Computed values

Within LDA, HfCu2 (space group P6/mmm) is found to have a computed band gap of 0.00 eV.
Ga4BP5 (space group #119) was studied in CAM-B3LYP, where its computed band gap equals 4.16 eV.
Cu2MnSiSe4 (space group #121) was studied in HSE06, where its computed band gap equals 1.83 eV.
SrCdSbH (space group #156) was studied in HLE17, where its computed band gap equals 1.47 eV.
Within HSE06, Ga5AlN6 (space group #65) is found to have a computed band gap of 2.06 eV.
Within HSE06, SrIrCuZn (space group #160) (under uniaxial strain of -0.5% in the [1-100] direction) is found to have a computed band gap of 0.00 eV.
TaW2MoCo2 (space group Fmm2) was studied in HSE06, where its computed band gap equals 0.00 eV.
Within HSE06, Nb4VRu (space group P4/mmm) is found to have a computed band gap of 0.00 eV.